Computed values

4H-carborundum, starting from P63mc structure 2
functional: AM05
structural energy difference relative to the R3m form: 0.13 meV atom⁻¹